Pb₃GeSn₂S₂Se₄ (space group #38)
functional: B1WC
remark: doubtful: it includes the strain energy of another functional's geometry
energy of mixing from Pb2SnSSe2 and Ge2SnSSe2 in the I4mm structure: -1.593 meV/atom